DFT results

## monoclinic PbThO3 [C2/m, No. 12], spin-paired calculation
r2SCAN+rVV10 results
cell volume per atom: 17 Å^3/atom